DFT results

| Compound | Space group | Method | Bare plasma frequency ωpl [eV] | vF,rms [×10⁵ m/s] | Figure of merit ρ0λ [×10⁻¹⁶ Ω m²] | Lowest free-carrier plasma energy [eV] | Maximum plasma energy ħω_p [eV] | ρ0λ along the best axis [×10⁻¹⁶ Ω m²] |
|---|---|---|---|---|---|---|---|---|
| N6 Ti4 Y1 | Cmcm | r²SCAN | 2.50 | 3.96 | 34.8 | 1.19 | 3.81 | 15.8 |
| TaMo2Si6 | C222 | r²SCAN | 2.65 | 3.87 | 28.4 | 1.98 | 3.60 | 15.1 |
| Cu1 Mn1 O3 S1 Sr2 | P4/nmm | r²SCAN | 1.08 | 2.15 | 110 | 0.46 | 1.28 | 82.9 |
| Sc2Ru3Ga3 | Pmmm | r²SCAN | 3.58 | 4.10 | 17.6 | 3.48 | 3.70 | 15.7 |
| In1 Mg3 Pt4 | I4/mmm | r²SCAN | 6.67 | 11.9 | 13.6 | 5.87 | 8.04 | 9.38 |
| Hf3Zr4Ti | Pmm2 | r²SCAN | 3.11 | 2.77 | 15.3 | 2.91 | 3.44 | 13.3 |
| Ag1 Ga3 Y3 | C2/m | r²SCAN | 2.30 | 3.13 | 32.2 | 1.78 | 2.86 | 23.1 |
| C3 Nb4 P3 Ti2 | C2/c | r²SCAN | 3.54 | 5.12 | 20.8 | 3.48 | 3.65 | 20.6 |
| Y5Rh4Ga | P4/mmm | r²SCAN | 3.84 | 4.97 | 18.3 | 3.76 | 3.98 | 17.9 |
| Mg6 Pt1 | Cmcm | r²SCAN | 5.39 | 8.10 | 14.7 | 4.54 | 5.97 | 12.8 |
| As1 Bi1 Ca2 Ga1 | P21/m | r2SCAN+rVV10 | 2.21 | 3.49 | 38.2 | 1.42 | 3.02 | 22.5 |
| Yb2Ru3Ga10 | P4/mbm | r²SCAN | 1.44 | 1.38 | 38.1 | 1.36 | 1.48 | 35.6 |
| Au1 Ga4 Sr1 | Cmcm | r²SCAN | 4.94 | 9.07 | 19.0 | 4.37 | 5.46 | 16.2 |
| Mo3 Nb4 Ta4 | C2/m | r²SCAN | 5.69 | 4.63 | 7.92 | 5.42 | 6.10 | 7.08 |
| B4 Cr3 O12 Pb1 | R32 | r2SCAN+U | 0.30 | 1.08 | 663 | 0.20 | 0.34 | 550 |
| Br1 I1 Pu1 | C2/m | r2SCAN+rVV10 | 0.64 | 0.95 | 162 | 0.12 | 0.80 | 104 |